Calculated properties

Task: estimate the r²SCAN result for WC-type NbN.
Answer: wavenumber of the lowest-lying optical phonon at the Brillouin zone centre (negative if imaginary) 519.4 cm-1